Relaxed structures from a DFT study of TaBr5 adsorbed on Al-terminated Al3Ta(110) precovered with 17.2 H per nm²

They can include metastable forms and reference structures, such as a clean host or a free molecule. Learned potentials proposed many of the starting structures, and made any amorphous part.

A slab (Al66Br5H24Ta19), relaxed in rev-vdW-DF2 with the first 48 atoms held:
114
Lattice="10.8783 0 0 -2.7196 12.8247 0 0 0 27.5" pbc="T T F"
Al 1.36 2.138 6
Al 4.079 2.138 6
Al 6.799 2.138 6
Al 9.518 2.138 6
Al -1.36 6.412 6
Al 1.36 6.412 6
Al 4.079 6.412 6
Al 6.799 6.412 6
Al -1.36 10.687 6
Al 1.36 10.687 6
Al 4.079 10.687 6
Al 6.799 10.687 6
Al 0 0 7.36
Ta 2.72 0 7.36
Al 5.439 0 7.36
Ta 8.159 0 7.36
Ta 0 4.275 7.36
Al 2.72 4.275 7.36
Ta 5.439 4.275 7.36
Al 8.159 4.275 7.36
Al 0 8.55 7.36
Ta 2.72 8.55 7.36
Al 5.439 8.55 7.36
Ta 8.159 8.55 7.36
Al 1.36 2.138 8.72
Al 4.079 2.138 8.72
Al 6.799 2.138 8.72
Al 9.518 2.138 8.72
Al -1.36 6.412 8.72
Al 1.36 6.412 8.72
Al 4.079 6.412 8.72
Al 6.799 6.412 8.72
Al -1.36 10.687 8.72
Al 1.36 10.687 8.72
Al 4.079 10.687 8.72
Al 6.799 10.687 8.72
Ta 0 0 10.079
Al 2.72 0 10.079
Ta 5.439 0 10.079
Al 8.159 0 10.079
Al 0 4.275 10.079
Ta 2.72 4.275 10.079
Al 5.439 4.275 10.079
Ta 8.159 4.275 10.079
Ta 0 8.55 10.079
Al 2.72 8.55 10.079
Ta 5.439 8.55 10.079
Al 8.159 8.55 10.079
Al 4.057 2.14 11.43
Al 6.796 2.155 11.44
Al -1.344 6.415 11.449
Al 4.092 6.425 11.415
Al 6.805 6.417 11.429
Al 4.089 10.692 11.424
Al 6.797 10.674 11.449
Al 1.348 2.11 11.477
Al 9.506 2.138 11.476
Al 1.366 6.428 11.455
Al -1.35 10.651 11.458
Al 1.369 10.689 11.454
Al -0.025 8.539 12.744
Al 2.695 4.324 12.793
Al 5.486 8.491 12.806
Ta 8.139 8.511 12.845
Ta 2.733 8.579 12.82
Al 8.147 12.743 12.794
Al 2.731 12.81 12.78
Ta 5.425 12.816 12.824
Ta 0.028 4.277 12.852
Ta 5.412 4.273 12.853
Al 8.16 4.412 12.93
Ta -0.004 12.778 12.863
H 4.442 2.849 13.448
H 4.135 0.901 13.593
H 4.094 9.027 14.023
Al 4.031 6.385 14.134
Al 9.535 1.999 14.196
Al 6.813 2.131 14.159
Al 1.464 2.179 14.206
Al -1.351 6.506 14.239
Al 1.418 6.552 14.186
Al -1.47 10.536 14.209
Al 1.319 10.466 14.242
Al 6.696 10.705 14.199
Al 6.765 6.443 14.291
Al 4.027 10.893 14.277
H 0.142 5.169 14.449
H 2.244 0.626 14.504
H -0.189 3.49 14.474
H 0.478 12.032 14.463
H 8.421 0.179 14.629
H 5.691 4.529 14.645
H 2.205 8.379 14.567
H 8.536 8.845 14.604
H 0.123 7.286 14.98
H 8.196 2.667 15.134
H 0.074 1.502 15.16
H 5.183 7.008 15.171
H 2.793 2.712 15.267
Al 4.482 3.289 15.314
H 2.692 5.966 15.253
H -0.114 10.06 15.262
H 5.321 10.283 15.335
H 8.026 11.126 15.27
H 2.61 11.078 15.354
H 5.659 1.927 15.467
H 9.413 6.084 15.902
H 4.443 3.918 16.77
Br 6.957 5.808 16.833
Br 9.837 3.695 17.405
Br 9.054 8.591 17.487
Ta 9.444 6.145 17.774
Br 0.994 6.512 17.961
Br 8.556 5.926 20.041

A slab (Al66Br5H24Ta19, net moment 0.7 μB), relaxed in rev-vdW-DF2 with the first 48 atoms held:
114
Lattice="10.8783 0 0 -2.7196 12.8247 0 0 0 27.5" pbc="T T F"
Al 1.36 2.138 6
Al 4.079 2.138 6
Al 6.799 2.138 6
Al 9.518 2.138 6
Al -1.36 6.412 6
Al 1.36 6.412 6
Al 4.079 6.412 6
Al 6.799 6.412 6
Al -1.36 10.687 6
Al 1.36 10.687 6
Al 4.079 10.687 6
Al 6.799 10.687 6
Al 0 0 7.36
Ta 2.72 0 7.36
Al 5.439 0 7.36
Ta 8.159 0 7.36
Ta 0 4.275 7.36
Al 2.72 4.275 7.36
Ta 5.439 4.275 7.36
Al 8.159 4.275 7.36
Al 0 8.55 7.36
Ta 2.72 8.55 7.36
Al 5.439 8.55 7.36
Ta 8.159 8.55 7.36
Al 1.36 2.138 8.72
Al 4.079 2.138 8.72
Al 6.799 2.138 8.72
Al 9.518 2.138 8.72
Al -1.36 6.412 8.72
Al 1.36 6.412 8.72
Al 4.079 6.412 8.72
Al 6.799 6.412 8.72
Al -1.36 10.687 8.72
Al 1.36 10.687 8.72
Al 4.079 10.687 8.72
Al 6.799 10.687 8.72
Ta 0 0 10.079
Al 2.72 0 10.079
Ta 5.439 0 10.079
Al 8.159 0 10.079
Al 0 4.275 10.079
Ta 2.72 4.275 10.079
Al 5.439 4.275 10.079
Ta 8.159 4.275 10.079
Ta 0 8.55 10.079
Al 2.72 8.55 10.079
Ta 5.439 8.55 10.079
Al 8.159 8.55 10.079
Al 1.296 2.144 11.442
Al 6.805 2.11 11.426
Al 9.52 2.13 11.438
Al 4.105 2.162 11.376
Al 1.342 6.409 11.415
Al 4.077 6.423 11.437
Al 6.823 6.407 11.438
Al -1.367 10.699 11.449
Al 6.786 10.703 11.436
Al -1.36 6.427 11.458
Al 1.347 10.675 11.545
Al 4.083 10.681 11.5
Al 0.004 0.007 12.805
Ta 2.691 0.065 12.834
Ta 8.197 0.061 12.839
Ta -0.025 4.274 12.836
Al 2.682 4.332 12.764
Ta 2.719 8.486 12.799
Al 5.459 8.531 12.806
Al 0.027 8.556 12.816
Ta 8.172 8.559 12.819
Al 2.78 12.729 12.839
H 3.156 1.822 12.889
Al 8.098 4.062 12.859
Ta 5.397 4.281 12.856
H 3.956 9.778 13.288
H 5.099 2.575 13.448
H 9.495 4.953 13.948
H 4.207 0.212 13.951
Al 6.844 10.66 14.141
Al 9.543 2.089 14.238
Al 1.355 2.26 14.241
Al 1.239 6.345 14.163
Al 6.692 6.41 14.159
Al 3.972 6.513 14.18
Al -1.297 10.596 14.24
Al 6.718 2.03 14.339
H 0.014 11.778 14.255
Al 9.366 6.741 14.354
H 2.316 0.78 14.498
H 8.518 0.283 14.636
H 0.304 3.926 14.602
H 5.702 4.568 14.632
H 3.077 8.309 14.586
H 8.393 8.497 14.648
Al 4.435 11.677 14.978
Al 4.17 3.413 15.076
Al 1.723 9.607 15.078
H 0.077 1.576 15.197
H 2.857 11.036 15.223
H 8.212 11.194 15.21
H 2.594 5.963 15.259
H 7.987 6.018 15.287
H 5.318 6.861 15.271
H -0.121 9.972 15.333
H 5.606 10.332 15.339
H 2.496 2.963 15.385
H -0.155 6.849 15.394
H 4.602 1.881 15.627
Br 8.572 2.938 16.429
H 1.795 9.103 16.593
Ta 5.889 1.825 16.971
Br 4.738 12.477 17.236
Br 4.642 4.204 17.304
Br 4.03 0.284 17.541
Br 6.737 2.39 19.283

A slab (Al66Br5H24Ta19), relaxed in rev-vdW-DF2 with the first 48 atoms held:
114
Lattice="10.8783 0 0 -2.7196 12.8247 0 0 0 27.5" pbc="T T F"
Al 1.36 2.138 6
Al 4.079 2.138 6
Al 6.799 2.138 6
Al 9.518 2.138 6
Al -1.36 6.412 6
Al 1.36 6.412 6
Al 4.079 6.412 6
Al 6.799 6.412 6
Al -1.36 10.687 6
Al 1.36 10.687 6
Al 4.079 10.687 6
Al 6.799 10.687 6
Al 0 0 7.36
Ta 2.72 0 7.36
Al 5.439 0 7.36
Ta 8.159 0 7.36
Ta 0 4.275 7.36
Al 2.72 4.275 7.36
Ta 5.439 4.275 7.36
Al 8.159 4.275 7.36
Al 0 8.55 7.36
Ta 2.72 8.55 7.36
Al 5.439 8.55 7.36
Ta 8.159 8.55 7.36
Al 1.36 2.138 8.72
Al 4.079 2.138 8.72
Al 6.799 2.138 8.72
Al 9.518 2.138 8.72
Al -1.36 6.412 8.72
Al 1.36 6.412 8.72
Al 4.079 6.412 8.72
Al 6.799 6.412 8.72
Al -1.36 10.687 8.72
Al 1.36 10.687 8.72
Al 4.079 10.687 8.72
Al 6.799 10.687 8.72
Ta 0 0 10.079
Al 2.72 0 10.079
Ta 5.439 0 10.079
Al 8.159 0 10.079
Al 0 4.275 10.079
Ta 2.72 4.275 10.079
Al 5.439 4.275 10.079
Ta 8.159 4.275 10.079
Ta 0 8.55 10.079
Al 2.72 8.55 10.079
Ta 5.439 8.55 10.079
Al 8.159 8.55 10.079
Al 1.298 2.138 11.427
Al 6.824 2.136 11.447
Al 9.519 2.133 11.434
Al 4.109 2.16 11.376
Al 1.342 6.396 11.435
Al 4.069 6.421 11.437
Al 6.808 6.427 11.424
Al -1.369 10.698 11.444
Al 6.785 10.709 11.438
Al 9.513 6.41 11.468
Al 1.346 10.674 11.542
Al 4.075 10.682 11.501
Ta 2.697 0.061 12.836
Ta -0.016 4.252 12.84
Al 2.694 4.311 12.753
Al 8.099 4.253 12.816
Ta 2.703 8.482 12.807
Al 5.443 8.527 12.802
Al 0.009 8.567 12.816
Ta 8.157 8.572 12.805
Al 2.787 12.749 12.834
Al -2.699 12.82 12.789
Ta 8.211 0.092 12.865
H 3.19 1.81 12.909
Ta 5.406 4.284 12.859
H 3.943 9.771 13.305
H 5.122 2.573 13.451
H 4.211 0.159 13.96
H 9.499 3.803 14.036
Al 6.831 10.645 14.137
Al 1.402 2.223 14.238
Al 1.22 6.329 14.177
Al 6.705 6.441 14.159
Al 3.974 6.497 14.176
Al 9.381 6.587 14.202
H -0.013 11.741 14.236
Al 9.606 1.973 14.32
Al -1.323 10.556 14.254
Al 6.743 2.044 14.356
H 2.352 0.751 14.523
H 0.434 4.63 14.583
H 5.713 4.569 14.634
H 3.045 8.274 14.596
H 8.356 8.512 14.626
H 8.535 0.106 14.675
Al 4.392 11.666 14.969
Al 4.204 3.412 15.085
Al 1.694 9.596 15.079
H 2.598 5.933 15.246
H 8.059 5.956 15.229
H 2.811 11.048 15.208
H 8.184 11.198 15.206
H 0.158 1.621 15.314
H -0.148 6.887 15.279
H 5.327 6.854 15.278
H 5.563 10.327 15.304
H 2.532 2.971 15.391
H -0.152 9.964 15.363
H 4.624 1.871 15.625
Br 8.579 2.842 16.491
H 1.786 9.116 16.602
Ta 5.892 1.789 16.979
Br 4.694 12.412 17.248
Br 4.719 4.186 17.314
Br 4.005 0.277 17.532
Br 6.714 2.304 19.316

A slab (Al66Br5H24Ta19), relaxed in rev-vdW-DF2 with the first 48 atoms held:
114
Lattice="10.8783 0 0 -2.7196 12.8247 0 0 0 27.5" pbc="T T F"
Al 1.36 2.138 6
Al 4.079 2.138 6
Al 6.799 2.138 6
Al 9.518 2.138 6
Al -1.36 6.412 6
Al 1.36 6.412 6
Al 4.079 6.412 6
Al 6.799 6.412 6
Al -1.36 10.687 6
Al 1.36 10.687 6
Al 4.079 10.687 6
Al 6.799 10.687 6
Al 0 0 7.36
Ta 2.72 0 7.36
Al 5.439 0 7.36
Ta 8.159 0 7.36
Ta 0 4.275 7.36
Al 2.72 4.275 7.36
Ta 5.439 4.275 7.36
Al 8.159 4.275 7.36
Al 0 8.55 7.36
Ta 2.72 8.55 7.36
Al 5.439 8.55 7.36
Ta 8.159 8.55 7.36
Al 1.36 2.138 8.72
Al 4.079 2.138 8.72
Al 6.799 2.138 8.72
Al 9.518 2.138 8.72
Al -1.36 6.412 8.72
Al 1.36 6.412 8.72
Al 4.079 6.412 8.72
Al 6.799 6.412 8.72
Al -1.36 10.687 8.72
Al 1.36 10.687 8.72
Al 4.079 10.687 8.72
Al 6.799 10.687 8.72
Ta 0 0 10.079
Al 2.72 0 10.079
Ta 5.439 0 10.079
Al 8.159 0 10.079
Al 0 4.275 10.079
Ta 2.72 4.275 10.079
Al 5.439 4.275 10.079
Ta 8.159 4.275 10.079
Ta 0 8.55 10.079
Al 2.72 8.55 10.079
Ta 5.439 8.55 10.079
Al 8.159 8.55 10.079
Al 6.782 2.168 11.426
Al 4.077 6.419 11.435
Al 6.801 6.412 11.431
Al 6.798 10.688 11.428
Al 1.356 2.111 11.487
Al 9.51 2.139 11.456
Al 4.07 2.162 11.498
Al -1.356 6.402 11.456
Al 1.358 6.397 11.489
Al -1.363 10.672 11.46
Al 1.361 10.681 11.506
Al 4.078 10.679 11.467
Ta 8.125 0.018 12.78
Al 2.789 4.248 12.821
Ta 5.479 4.348 12.764
Al 8.184 4.276 12.812
Al 5.425 8.529 12.805
Ta 8.128 8.525 12.776
Al -0.024 8.582 12.809
Ta -0.028 12.782 12.848
Al 2.717 12.815 12.769
Al 10.846 0.058 12.874
Ta 0.036 4.203 12.901
Ta 2.693 8.55 12.866
H 4.143 0.852 13.618
Al 6.668 2.144 14.091
Al 6.761 10.625 14.13
Al 1.302 6.352 14.225
Al 4.062 6.415 14.177
Al 6.76 6.456 14.162
Al 9.417 6.52 14.197
Al -1.488 10.608 14.175
Al 9.311 1.948 14.313
Al 1.755 2.177 14.27
Al 4.138 10.97 14.253
H 0.6 11.795 14.297
H -0.141 3.089 14.415
H 3.197 9.406 14.402
H 2.312 0.523 14.544
H 5.995 4.689 14.485
H 2.534 7.781 14.502
H 0.1 4.952 14.556
H 8.387 8.481 14.584
H 5.243 12.619 14.582
Al 1.372 10.238 14.782
H 7.963 2.853 15.008
Al 4.569 3.403 15.139
H 2.683 5.801 15.198
H -0.063 7.011 15.198
H 5.434 10.23 15.231
H 8.003 11.172 15.197
H 2.853 11.456 15.185
H 3.099 2.594 15.325
H 8.109 5.968 15.279
H 5.366 6.881 15.277
H -0.463 10.022 15.306
H 5.619 1.941 15.46
H 1.109 1.998 15.897
H 1.517 9.876 16.328
H 4.651 4.22 16.51
Br 9.582 1.177 16.664
Br -0.762 12.506 17.285
Br 0.428 4.315 17.363
Ta 1.108 1.956 17.779
Br 3.242 2.637 18.736
Br -0.119 1.508 19.841

A slab (Al66Br5H24Ta19), relaxed in rev-vdW-DF2 with the first 48 atoms held:
114
Lattice="10.8783 0 0 -2.7196 12.8247 0 0 0 27.5" pbc="T T F"
Al 1.36 2.138 6
Al 4.079 2.138 6
Al 6.799 2.138 6
Al 9.518 2.138 6
Al -1.36 6.412 6
Al 1.36 6.412 6
Al 4.079 6.412 6
Al 6.799 6.412 6
Al -1.36 10.687 6
Al 1.36 10.687 6
Al 4.079 10.687 6
Al 6.799 10.687 6
Al 0 0 7.36
Ta 2.72 0 7.36
Al 5.439 0 7.36
Ta 8.159 0 7.36
Ta 0 4.275 7.36
Al 2.72 4.275 7.36
Ta 5.439 4.275 7.36
Al 8.159 4.275 7.36
Al 0 8.55 7.36
Ta 2.72 8.55 7.36
Al 5.439 8.55 7.36
Ta 8.159 8.55 7.36
Al 1.36 2.138 8.72
Al 4.079 2.138 8.72
Al 6.799 2.138 8.72
Al 9.518 2.138 8.72
Al -1.36 6.412 8.72
Al 1.36 6.412 8.72
Al 4.079 6.412 8.72
Al 6.799 6.412 8.72
Al -1.36 10.687 8.72
Al 1.36 10.687 8.72
Al 4.079 10.687 8.72
Al 6.799 10.687 8.72
Ta 0 0 10.079
Al 2.72 0 10.079
Ta 5.439 0 10.079
Al 8.159 0 10.079
Al 0 4.275 10.079
Ta 2.72 4.275 10.079
Al 5.439 4.275 10.079
Ta 8.159 4.275 10.079
Ta 0 8.55 10.079
Al 2.72 8.55 10.079
Ta 5.439 8.55 10.079
Al 8.159 8.55 10.079
Al 6.797 2.133 11.432
Al -1.363 6.428 11.424
Al 6.786 6.41 11.44
Al 4.073 10.681 11.448
Al 6.791 10.69 11.426
Al 1.338 2.138 11.477
Al 4.076 2.146 11.46
Al 9.504 2.113 11.486
Al 1.374 6.432 11.469
Al 4.066 6.372 11.503
Al -1.377 10.683 11.461
Al 1.365 10.708 11.458
Ta 2.651 0.008 12.829
Al 5.404 0.036 12.793
Ta 0.064 4.321 12.782
Ta 5.535 4.27 12.791
Al 8.236 4.303 12.81
Al -0.056 8.585 12.771
Al 5.421 8.574 12.79
Ta 8.115 8.555 12.798
Ta 5.357 12.773 12.801
Al 10.787 0.016 12.873
Al 2.796 4.099 12.875
Ta 2.674 8.572 12.865
H 4.079 0.976 13.537
H 9.631 3.34 13.627
H 4.077 7.611 13.638
Al 6.93 2.157 14.103
H 2.171 1.087 14.245
Al 1.358 6.245 14.21
Al 6.811 6.495 14.153
Al 9.492 6.509 14.156
Al -1.578 10.601 14.214
Al 6.635 10.647 14.158
Al 1.169 10.712 14.183
Al 3.958 10.813 14.201
Al 0.884 2.302 14.418
H 2.048 7.847 14.435
H 6.109 4.674 14.478
H 3.048 9.272 14.51
H 0.207 12.227 14.523
H 0.334 4.574 14.569
H 8.414 8.739 14.599
H 5.276 12.596 14.614
Al 4.306 5.609 14.821
Al 9.328 1.227 14.933
H 8.265 2.607 15.122
Al 4.619 2.976 15.076
H 8.175 5.94 15.209
H -0.031 6.899 15.206
H -0.222 10.146 15.229
H 2.482 11.282 15.203
H 5.25 10.215 15.261
H 7.901 11.106 15.263
H 2.682 5.918 15.37
H 5.492 6.764 15.402
H 6.001 1.977 15.571
H 3.483 2.096 15.713
H 1.405 2.675 15.993
H 4.501 4.447 16.104
Br 9.815 4.033 17.096
Br -1.065 12.764 17.057
Br 8.952 0.443 17.187
Ta 0.381 2.037 17.457
Br 2.315 3.374 18.311
Br -0.184 1.61 19.844

A slab (Al66Br5H24Ta19), relaxed in rev-vdW-DF2 with the first 48 atoms held:
114
Lattice="10.8783 0 0 -2.7196 12.8247 0 0 0 27.5" pbc="T T F"
Al 1.36 2.138 6
Al 4.079 2.138 6
Al 6.799 2.138 6
Al 9.518 2.138 6
Al -1.36 6.412 6
Al 1.36 6.412 6
Al 4.079 6.412 6
Al 6.799 6.412 6
Al -1.36 10.687 6
Al 1.36 10.687 6
Al 4.079 10.687 6
Al 6.799 10.687 6
Al 0 0 7.36
Ta 2.72 0 7.36
Al 5.439 0 7.36
Ta 8.159 0 7.36
Ta 0 4.275 7.36
Al 2.72 4.275 7.36
Ta 5.439 4.275 7.36
Al 8.159 4.275 7.36
Al 0 8.55 7.36
Ta 2.72 8.55 7.36
Al 5.439 8.55 7.36
Ta 8.159 8.55 7.36
Al 1.36 2.138 8.72
Al 4.079 2.138 8.72
Al 6.799 2.138 8.72
Al 9.518 2.138 8.72
Al -1.36 6.412 8.72
Al 1.36 6.412 8.72
Al 4.079 6.412 8.72
Al 6.799 6.412 8.72
Al -1.36 10.687 8.72
Al 1.36 10.687 8.72
Al 4.079 10.687 8.72
Al 6.799 10.687 8.72
Ta 0 0 10.079
Al 2.72 0 10.079
Ta 5.439 0 10.079
Al 8.159 0 10.079
Al 0 4.275 10.079
Ta 2.72 4.275 10.079
Al 5.439 4.275 10.079
Ta 8.159 4.275 10.079
Ta 0 8.55 10.079
Al 2.72 8.55 10.079
Ta 5.439 8.55 10.079
Al 8.159 8.55 10.079
Al 9.53 2.14 11.45
Al 6.773 2.155 11.411
Al 4.083 6.418 11.444
Al 6.812 6.391 11.436
Al -1.352 10.664 11.439
Al 6.796 10.699 11.442
Al 1.368 2.122 11.483
Al 4.071 2.148 11.486
Al -1.359 6.409 11.476
Al 1.359 6.423 11.47
Al 1.371 10.669 11.467
Al 4.074 10.712 11.462
Ta 8.14 0.058 12.827
Al 2.747 4.23 12.842
Ta 0.026 4.275 12.844
Ta 5.45 4.321 12.802
Al 5.471 8.505 12.793
Ta 8.144 8.542 12.778
Al -0.009 8.612 12.782
Ta 0.005 12.764 12.794
Al 2.719 12.823 12.787
Al 8.151 12.822 12.842
Al 8.176 4.162 12.9
Ta 2.723 8.565 12.86
H 4.071 1.072 13.395
H 4.079 9.208 13.974
Al 6.674 2.129 14.102
Al 6.754 6.424 14.142
H 1.041 11.806 14.054
Al 1.586 2.033 14.199
Al 1.34 6.449 14.19
Al 4.048 6.394 14.176
Al 9.449 6.577 14.203
Al 6.845 10.625 14.163
Al -1.411 10.668 14.157
Al 9.572 2.054 14.254
Al 4.213 11.048 14.34
H 0.107 3.376 14.431
H 2.337 0.392 14.518
H -0.061 5.109 14.458
H 5.767 4.668 14.567
H 2.42 8.112 14.601
H 8.446 8.356 14.579
H 5.37 12.599 14.632
Al 1.489 10.127 14.828
H 0.212 1.287 14.873
Al 4.404 3.27 15.111
H 2.677 5.909 15.228
H 8.117 5.945 15.194
H 5.357 6.918 15.237
H -0.022 7.087 15.191
H 8.087 11.201 15.232
H 2.754 2.562 15.319
H -0.379 10.143 15.312
H 5.536 10.258 15.257
H 5.518 1.86 15.393
H 3.005 11.253 15.417
H 9.342 2.221 15.912
H 1.51 9.851 16.399
H 4.32 3.99 16.53
Br 7.394 3.802 17.148
Br -0.006 4.245 17.392
Br 7.802 0.355 17.533
Br 0.395 0.785 17.733
Ta 9.32 2.323 17.838
Br 9.089 2.592 20.247

A slab (Al66H24Ta18), relaxed in rev-vdW-DF2 with the first 48 atoms held:
108
Lattice="10.8783 0 0 -2.7196 12.8247 0 0 0 27.5" pbc="T T F"
Al 1.36 2.138 6
Al 4.079 2.138 6
Al 6.799 2.138 6
Al 9.518 2.138 6
Al -1.36 6.412 6
Al 1.36 6.412 6
Al 4.079 6.412 6
Al 6.799 6.412 6
Al -1.36 10.687 6
Al 1.36 10.687 6
Al 4.079 10.687 6
Al 6.799 10.687 6
Al 0 0 7.36
Ta 2.72 0 7.36
Al 5.439 0 7.36
Ta 8.159 0 7.36
Ta 0 4.275 7.36
Al 2.72 4.275 7.36
Ta 5.439 4.275 7.36
Al 8.159 4.275 7.36
Al 0 8.55 7.36
Ta 2.72 8.55 7.36
Al 5.439 8.55 7.36
Ta 8.159 8.55 7.36
Al 1.36 2.138 8.72
Al 4.079 2.138 8.72
Al 6.799 2.138 8.72
Al 9.518 2.138 8.72
Al -1.36 6.412 8.72
Al 1.36 6.412 8.72
Al 4.079 6.412 8.72
Al 6.799 6.412 8.72
Al -1.36 10.687 8.72
Al 1.36 10.687 8.72
Al 4.079 10.687 8.72
Al 6.799 10.687 8.72
Ta 0 0 10.079
Al 2.72 0 10.079
Ta 5.439 0 10.079
Al 8.159 0 10.079
Al 0 4.275 10.079
Ta 2.72 4.275 10.079
Al 5.439 4.275 10.079
Ta 8.159 4.275 10.079
Ta 0 8.55 10.079
Al 2.72 8.55 10.079
Ta 5.439 8.55 10.079
Al 8.159 8.55 10.079
Al 6.77 2.131 11.417
Al 9.494 2.124 11.425
Al 6.773 6.42 11.434
Al 9.512 6.421 11.432
Al 4.074 10.684 11.435
Al 6.795 10.7 11.435
Al 1.34 2.129 11.472
Al 4.07 2.144 11.458
Al 1.359 6.412 11.476
Al 4.059 6.377 11.506
Al -1.371 10.681 11.453
Al 1.37 10.708 11.455
Al 5.429 0.032 12.806
Ta 0.017 4.3 12.819
Ta 5.507 4.26 12.799
Al 8.177 4.288 12.775
Al -0.07 8.607 12.761
Al 5.417 8.63 12.808
Ta 8.099 8.562 12.798
Ta -0.031 12.821 12.84
Ta 5.377 12.81 12.779
Al 2.764 4.088 12.882
Ta 2.666 8.568 12.87
Al 8.125 12.82 12.912
H 4.106 0.996 13.507
H 4.069 7.58 13.606
H 9.509 3.774 13.952
Al 6.936 2.129 14.135
Al 6.782 6.494 14.134
Al 9.461 6.559 14.145
Al 9.538 1.873 14.226
Al 1.34 6.278 14.188
Al -1.614 10.589 14.21
Al 1.156 10.678 14.189
Al 3.936 10.829 14.21
Al 6.604 10.764 14.182
H 2.374 0.951 14.357
Al 1.214 2.253 14.406
H 6.053 4.677 14.49
H 2.057 7.867 14.455
H 3.101 9.251 14.503
H 0.292 12.219 14.527
H 0.402 4.681 14.571
H 8.419 8.755 14.596
H 5.572 12.754 14.594
Al 4.261 5.615 14.806
Al 4.642 2.978 15.106
H 8.183 5.928 15.203
H -0.054 6.934 15.19
H 2.448 11.228 15.24
H 8.388 2.531 15.284
H -0.294 10.184 15.271
H 5.189 10.31 15.309
H 7.856 11.102 15.344
H 2.643 5.921 15.365
H 5.458 6.76 15.391
H 6.12 2.06 15.633
H 3.687 2.008 15.901
H 1.37 2.453 15.988
H 4.453 4.465 16.11
